Task: estimate the r²SCAN result for a sulfur atom occupying a nitrogen lattice site neighboring the nitrogen vacancy in wurtzite aluminum nitride (P6$_{3}$mc, #186) (in its lowest form at each charge) (remark: not checked against measurements).
Answer: relaxation volume ΔV$_{rel}$ of the 0 charge state 13.3 Å^3, slope of the defect formation energy versus biaxial strain in the (001) plane (tensile positive) for charge state 0 -228 meV/%, strain derivative of the defect formation energy for uniaxial stress along [100] (tensile strain positive), charge state 0, minimum over defect orientations -132 meV/% and strain derivative of the defect formation energy for uniaxial stress along [100] (tensile strain positive), charge state 0, maximum over defect orientations -38 meV/%

Q: What does HSE06 give for Mg on Y's site next to a vacancy of Y in cubic Y2O3 (Ia-3) (in the lowest form on its migration path) (remark: the pair may not be bound; a rival form or path lies close; not checked against measurements)?
A: The relaxation volume for q = -4, E$_{F}$ at the VBM is 11.0 Å^3 and the relaxation volume in charge state -4 with the Fermi level at the conduction band minimum is -7.5 Å^3.

Q: What does r²SCAN give for chromium in an interstitial position in α-quartz germanium dioxide (in the lowest form on its migration path) (remark: a rival form or path lies close; not checked against measurements)?
A: The relaxation volume for q = +3, E$_{F}$ at the VBM is -2.3 Å^3 and the relaxation volume in charge state +3 with the Fermi level at the conduction band minimum is 17.7 Å^3.

Q: What does r²SCAN give for Cd on Sn's site in rutile SnO2 (P42/mnm) (in its lowest form at each charge) (remark: not checked against measurements)?
A: The relaxation volume ΔV$_{rel}$ of the 0 charge state is 4.1 Å^3.

Q: What does DD-r2SCAN give for La on Al's site in α-Al2O3 (R-3c) (in its lowest form at each charge) (remark: not checked against measurements)?
A: The relaxation volume for q = +2, E$_{F}$ at the VBM is 20.7 Å^3 and the relaxation volume in charge state +2 with the Fermi level at the conduction band minimum is 36.8 Å^3.

Q: What does DD-r2SCAN give for Al on Si's site next to Ti on Hf's site in HfSiO4 (I41/amd) (in its lowest form at each charge) (remark: not checked against measurements)?
A: The relaxation volume for q = -1, E$_{F}$ at the VBM is -1.8 Å^3, the relaxation volume in charge state -1 with the Fermi level at the conduction band minimum is -5.7 Å^3, the dE_f/dε_∥ ((001) biaxial strain, tension positive, charge state -1, E$_{F}$ = E$_{VBM}$) is 137 meV/%, the strain sensitivity of the defect formation energy under [100] uniaxial tensile stress, signed minimum over orientations (q = -1, Fermi level at VBM) is 62 meV/% and the strain coefficient of the formation energy (tension positive) for uniaxial loading along [100] with free lateral relaxation, most positive over orientations, charge -1, Fermi level at E$_{V}$ is 68 meV/%.

Task: estimate the HSE06 result for Si on Ga's site next to a vacancy of Ga in zinc-blende GaP (F-43m) (in its lowest form at each charge) (remark: not checked against measurements).
Answer: relaxation volume for q = -1, E$_{F}$ at the VBM -15.3 Å^3, relaxation volume in charge state -1 with the Fermi level at the conduction band minimum -12.1 Å^3, lowest (most negative or least positive) strain derivative of the formation energy among defect orientations, (001) biaxial tension, charge state -1, Fermi level at the valence band maximum 82 meV/%, (dE_f/dε_∥)_max over orientations, (001) biaxial strain, tension positive, q = -1, E$_{F}$ = E$_{VBM}$ 110 meV/%, strain sensitivity of the defect formation energy under [110] uniaxial tensile stress, signed minimum over orientations (q = -1, Fermi level at VBM) 14 meV/% and strain coefficient of the formation energy (tension positive) for uniaxial loading along [110] with free lateral relaxation, most positive over orientations, charge -1, Fermi level at E$_{V}$ 76 meV/%

Task: estimate the r²SCAN result for a germanium atom occupying a silicon lattice site neighboring an oxygen atom occupying a carbon lattice site in 4H-silicon carbide (P6$_{3}$mc, #186) (in its lowest form at each charge) (remark: not checked against measurements).
Answer: relaxation volume ΔV$_{rel}$ of the 0 charge state 5.3 Å^3, slope of the defect formation energy versus biaxial strain in the (001) plane (tensile positive) for charge state 0 -100 meV/%, strain derivative of the defect formation energy for uniaxial stress along [100] (tensile strain positive), charge state 0, minimum over defect orientations -114 meV/% and strain derivative of the defect formation energy for uniaxial stress along [100] (tensile strain positive), charge state 0, maximum over defect orientations 87 meV/%

Q: What does DD-r2SCAN give for a tantalum atom occupying a hafnium lattice site neighboring the hafnium vacancy in ordered Hf$_{0.5}$Zr$_{0.5}$O$_{2}$ (Pc, #7) (an ordered alloy, in its lowest form at each charge) (remark: not checked against measurements)?
A: The relaxation volume for q = -3, E$_{F}$ at the VBM is 4.6 Å^3, the relaxation volume in charge state -3 with the Fermi level at the conduction band minimum is -1.9 Å^3, the dE_f/dε_∥ ((001) biaxial strain, tension positive, charge state -3, E$_{F}$ = E$_{VBM}$) is -56 meV/% and the formation energy change per unit tensile strain under [100] uniaxial stress, q = -3, E$_{F}$ at the valence band maximum is 37 meV/%.

Q: What does HSE06 give for rhodium in an interstitial position in cubic gallium arsenide (in its lowest form at each charge)?
A: The relaxation volume for q = -1, E$_{F}$ at the VBM is 10.7 Å^3, the relaxation volume in charge state -1 with the Fermi level at the conduction band minimum is -8.1 Å^3, the dE_f/dε_∥ ((001) biaxial strain, tension positive, charge state -1, E$_{F}$ = E$_{VBM}$) is -55 meV/%, the strain sensitivity of the defect formation energy under [110] uniaxial tensile stress, signed minimum over orientations (q = -1, Fermi level at VBM) is -30 meV/% and the strain coefficient of the formation energy (tension positive) for uniaxial loading along [110] with free lateral relaxation, most positive over orientations, charge -1, Fermi level at E$_{V}$ is -24 meV/%.

Q: What does DD-r2SCAN give for Ge on Si's site next to Mg on Si's site in α-quartz SiO2 (P3221) (in its lowest form at each charge) (remark: not checked against measurements)?
A: The relaxation volume for q = -2, E$_{F}$ at the VBM is 17.4 Å^3, the relaxation volume in charge state -2 with the Fermi level at the conduction band minimum is -23.9 Å^3, the dE_f/dε_∥ ((001) biaxial strain, tension positive, charge state -2, E$_{F}$ = E$_{VBM}$) is -90 meV/%, the strain sensitivity of the defect formation energy under [100] uniaxial tensile stress, signed minimum over orientations (q = -2, Fermi level at VBM) is -57 meV/% and the strain coefficient of the formation energy (tension positive) for uniaxial loading along [100] with free lateral relaxation, most positive over orientations, charge -2, Fermi level at E$_{V}$ is -9 meV/%.

Q: What does HSE06 give for a carbon atom occupying a nitrogen lattice site neighboring the nitrogen vacancy in sinoite (disilicon dinitride oxide) (in the lowest form on its migration path) (remark: a rival form or path lies close; not checked against measurements)?
A: The relaxation volume ΔV$_{rel}$ of the 0 charge state is 1.6 Å^3.

Task: estimate the DD-r2SCAN result for carbon on a lattice site neighboring gallium on a lattice site in germanium-I (in its lowest form at each charge).
Answer: relaxation volume for q = -1, E$_{F}$ at the VBM -26.7 Å^3, relaxation volume in charge state -1 with the Fermi level at the conduction band minimum -34.5 Å^3, dE_f/dε_∥ ((001) biaxial strain, tension positive, charge state -1, E$_{F}$ = E$_{VBM}$) 160 meV/%, strain sensitivity of the defect formation energy under [110] uniaxial tensile stress, signed minimum over orientations (q = -1, Fermi level at VBM) 78 meV/% and strain coefficient of the formation energy (tension positive) for uniaxial loading along [110] with free lateral relaxation, most positive over orientations, charge -1, Fermi level at E$_{V}$ 80 meV/%

Task: estimate the DD-r2SCAN result for an aluminum atom occupying a hafnium lattice site neighboring a tantalum atom occupying a hafnium lattice site in monoclinic hafnium oxide (in its lowest form at each charge) (remark: the pair may not be bound; not checked against measurements).
Answer: relaxation volume for q = -2, E$_{F}$ at the VBM 0.3 Å^3 and relaxation volume in charge state -2 with the Fermi level at the conduction band minimum -2.2 Å^3

Q: What does r²SCAN give for the V_N–S complex in AlTiN$_{2}$ (I4$_{1}$/amd, #141) (S next to 3 Al and 3 Ti and 2 N) (remark: rough, from a coarse k-mesh)?
A: The trace of the relaxation volume tensor is 12.0 Å^3.

Q: What does DD-r2SCAN give for an aluminum atom occupying a scandium lattice site neighboring a fluorine atom occupying an oxygen lattice site in bixbyite scandium oxide (in its lowest form at each charge) (remark: not checked against measurements)?
A: The relaxation volume for q = -1, E$_{F}$ at the VBM is -3.0 Å^3, the relaxation volume in charge state -1 with the Fermi level at the conduction band minimum is -4.3 Å^3, the lowest (most negative or least positive) strain derivative of the formation energy among defect orientations, (001) biaxial tension, charge state -1, Fermi level at the valence band maximum is 20 meV/%, the (dE_f/dε_∥)_max over orientations, (001) biaxial strain, tension positive, q = -1, E$_{F}$ = E$_{VBM}$ is 56 meV/%, the strain sensitivity of the defect formation energy under [110] uniaxial tensile stress, signed minimum over orientations (q = -1, Fermi level at VBM) is -11 meV/% and the strain coefficient of the formation energy (tension positive) for uniaxial loading along [110] with free lateral relaxation, most positive over orientations, charge -1, Fermi level at E$_{V}$ is 49 meV/%.

Q: What does r²SCAN give for Mg on Ga's site next to P on N's site in wurtzite GaN (P63mc) (in its lowest form at each charge) (remark: the pair may not be bound; not checked against measurements)?
A: The relaxation volume for q = -1, E$_{F}$ at the VBM is 16.6 Å^3, the relaxation volume in charge state -1 with the Fermi level at the conduction band minimum is 10.9 Å^3, the dE_f/dε_∥ ((001) biaxial strain, tension positive, charge state -1, E$_{F}$ = E$_{VBM}$) is -320 meV/% and the formation energy change per unit tensile strain under [100] uniaxial stress, q = -1, E$_{F}$ at the valence band maximum is -108 meV/%.

Q: What does r²SCAN give for interstitial Ni in Cu2O (Pn-3m) (in the lowest form on its migration path) (remark: a rival form or path lies close; a doubtful electronic state; not checked against measurements)?
A: The relaxation volume for q = +1, E$_{F}$ at the VBM is 8.7 Å^3 and the relaxation volume in charge state +1 with the Fermi level at the conduction band minimum is 11.6 Å^3.

Q: What does r²SCAN give for boron in an interstitial position in tantalum hemicarbide (Ta$_{2}$C) (P-3m1, #164) (most stable site, B next to 6 Ta and 2 C) (remark: rough, from a coarse k-mesh)?
A: The trace of the relaxation volume tensor is 6.0 Å^3.

Task: estimate the DD-r2SCAN result for a carbon atom occupying an arsenic lattice site neighboring a silicon atom occupying an aluminum lattice site in zincblende aluminum arsenide (in its lowest form at each charge) (remark: not checked against measurements).
Answer: relaxation volume ΔV$_{rel}$ of the 0 charge state -34.6 Å^3, slope of the defect formation energy versus biaxial strain in the (001) plane (tensile positive) for charge state 0 177 meV/%, strain derivative of the defect formation energy for uniaxial stress along [110] (tensile strain positive), charge state 0, minimum over defect orientations 82 meV/% and strain derivative of the defect formation energy for uniaxial stress along [110] (tensile strain positive), charge state 0, maximum over defect orientations 92 meV/%

Q: What does r²SCAN give for an arsenic atom occupying a selenium lattice site in zincblende zinc selenide (in its lowest form at each charge) (remark: not checked against measurements)?
A: The relaxation volume ΔV$_{rel}$ of the 0 charge state is 0.3 Å^3, the slope of the defect formation energy versus biaxial strain in the (001) plane (tensile positive) for charge state 0 is -1 meV/%, the strain derivative of the defect formation energy for uniaxial stress along [110] (tensile strain positive), charge state 0, minimum over defect orientations is -16 meV/% and the strain derivative of the defect formation energy for uniaxial stress along [110] (tensile strain positive), charge state 0, maximum over defect orientations is 15 meV/%.

Q: What does r²SCAN give for Al on Si's site next to interstitial Cr in diamond cubic Si (Fd-3m) (in its lowest form at each charge)?
A: The relaxation volume for q = +1, E$_{F}$ at the VBM is 11.3 Å^3, the relaxation volume in charge state +1 with the Fermi level at the conduction band minimum is 8.4 Å^3, the lowest (most negative or least positive) strain derivative of the formation energy among defect orientations, (001) biaxial tension, charge state +1, Fermi level at the valence band maximum is -104 meV/%, the (dE_f/dε_∥)_max over orientations, (001) biaxial strain, tension positive, q = +1, E$_{F}$ = E$_{VBM}$ is -50 meV/%, the strain sensitivity of the defect formation energy under [110] uniaxial tensile stress, signed minimum over orientations (q = +1, Fermi level at VBM) is -61 meV/% and the strain coefficient of the formation energy (tension positive) for uniaxial loading along [110] with free lateral relaxation, most positive over orientations, charge +1, Fermi level at E$_{V}$ is -2 meV/%.

Task: estimate the r²SCAN result for a phosphorus atom occupying a silicon lattice site neighboring the zirconium vacancy in zirconium silicate (ZrSiO$_{4}$) (I4$_{1}$/amd, #141) (in its lowest form at each charge) (remark: not checked against measurements).
Answer: relaxation volume for q = -1, E$_{F}$ at the VBM 2.9 Å^3, relaxation volume in charge state -1 with the Fermi level at the conduction band minimum -1.6 Å^3, dE_f/dε_∥ ((001) biaxial strain, tension positive, charge state -1, E$_{F}$ = E$_{VBM}$) -29 meV/%, strain sensitivity of the defect formation energy under [100] uniaxial tensile stress, signed minimum over orientations (q = -1, Fermi level at VBM) -94 meV/% and strain coefficient of the formation energy (tension positive) for uniaxial loading along [100] with free lateral relaxation, most positive over orientations, charge -1, Fermi level at E$_{V}$ 66 meV/%

Task: estimate the HSE06 result for Sc on Mg's site next to a vacancy of Mg in MgO (Fm-3m) (in its lowest form at each charge) (remark: not checked against measurements).
Answer: relaxation volume for q = +1, E$_{F}$ at the VBM 5.5 Å^3 and relaxation volume in charge state +1 with the Fermi level at the conduction band minimum 15.8 Å^3

Task: estimate the DD-r2SCAN result for Be on C's site next to Mg on C's site in C (Fd-3m) (in its lowest form at each charge).
Answer: relaxation volume ΔV$_{rel}$ of the 0 charge state 10.4 Å^3, slope of the defect formation energy versus biaxial strain in the (001) plane (tensile positive) for charge state 0 -544 meV/%, strain derivative of the defect formation energy for uniaxial stress along [110] (tensile strain positive), charge state 0, minimum over defect orientations -306 meV/% and strain derivative of the defect formation energy for uniaxial stress along [110] (tensile strain positive), charge state 0, maximum over defect orientations -232 meV/%

Q: What does HSE06 give for Zn on Ga's site next to interstitial H in CuAu-I ordered InGaAs2 (P-4m2) (an ordered alloy, in its lowest form at each charge) (remark: not checked against measurements)?
A: The relaxation volume ΔV$_{rel}$ of the 0 charge state is 11.8 Å^3, the slope of the defect formation energy versus biaxial strain in the (001) plane (tensile positive) for charge state 0 is -69 meV/%, the min ∂E$_{form}$/∂ε for uniaxial stress along tetragonal [100], tension positive, minimum taken over orientations, charge state q = 0 is -51 meV/% and the max. dE_f/dε over orientations (uniaxial stress ∥ [100], tetragonal cell, tensile ε > 0, q = 0) is -17 meV/%.

Task: estimate the r²SCAN result for a cadmium atom occupying an indium lattice site neighboring a sulfur atom occupying a phosphorus lattice site in zincblende indium phosphide (in its lowest form at each charge).
Answer: relaxation volume ΔV$_{rel}$ of the 0 charge state 0.3 Å^3, slope of the defect formation energy versus biaxial strain in the (001) plane (tensile positive) for charge state 0 -1 meV/%, strain derivative of the defect formation energy for uniaxial stress along [110] (tensile strain positive), charge state 0, minimum over defect orientations -2 meV/% and strain derivative of the defect formation energy for uniaxial stress along [110] (tensile strain positive), charge state 0, maximum over defect orientations 0 meV/%

Task: estimate the r²SCAN result for bromine in an interstitial position in scandium trialuminide (Al$_{3}$Sc) (Pm-3m, #221) (most stable site, Br takes a site of Al and pushes that atom out, Br next to 9 Al and 4 Sc, host Al displaced off the lattice sites) (remark: rough, from a coarse k-mesh).
Answer: trace of the relaxation volume tensor 37.2 Å^3

Task: estimate the HSEsol result for the zinc vacancy in sphalerite zinc telluride (in its lowest form at each charge) (remark: the spin is unsure; not checked against measurements).
Answer: relaxation volume ΔV$_{rel}$ of the 0 charge state -2.7 Å^3, min. slope of formation energy vs. (001) biaxial tensile strain across orientational variants of the defect, charge 0 -23 meV/%, upper bound over defect orientations of the formation energy change per unit tensile biaxial strain in the (001) plane, defect charge 0 70 meV/%, strain derivative of the defect formation energy for uniaxial stress along [110] (tensile strain positive), charge state 0, minimum over defect orientations -11 meV/% and strain derivative of the defect formation energy for uniaxial stress along [110] (tensile strain positive), charge state 0, maximum over defect orientations 64 meV/%

Q: What does DD-r2SCAN give for a scandium atom occupying an aluminum lattice site in rhombohedral lanthanum aluminate (in its lowest form at each charge) (remark: rough, as the host's stress is far from linear; not checked against measurements)?
A: The relaxation volume ΔV$_{rel}$ of the 0 charge state is 12.6 Å^3, the slope of the defect formation energy versus biaxial strain in the (001) plane (tensile positive) for charge state 0 is -281 meV/% and the strain derivative of the defect formation energy under uniaxial tension along [100], charge state 0 is -66 meV/%.

Task: estimate the r²SCAN result for carbon in an interstitial position neighboring the titanium vacancy in titanium disilicide (TiSi$_{2}$) (Cmcm, #63) (remark: only metastable, as the same atoms are lower as a pair).
Answer: relaxation volume V$_{rel}$ calculated with a supercell of 216 lattice sites 1.9 Å^3, minimum interatomic distance between the defect atom and Si 1.83 Å, distance from the C defect atom to the center of the vacant site 1.62 Å and net atomic charge of the C defect atom from Bader analysis -2.59 e

Q: What does r²SCAN give for an arsenic-on-boron antisite defect neighboring a silicon atom occupying a boron lattice site in c-boron arsenide (in its lowest form at each charge) (remark: not checked against measurements)?
A: The relaxation volume ΔV$_{rel}$ of the 0 charge state is 30.8 Å^3, the min. slope of formation energy vs. (001) biaxial tensile strain across orientational variants of the defect, charge 0 is -457 meV/%, the upper bound over defect orientations of the formation energy change per unit tensile biaxial strain in the (001) plane, defect charge 0 is -332 meV/%, the strain derivative of the defect formation energy for uniaxial stress along [110] (tensile strain positive), charge state 0, minimum over defect orientations is -237 meV/% and the strain derivative of the defect formation energy for uniaxial stress along [110] (tensile strain positive), charge state 0, maximum over defect orientations is -116 meV/%.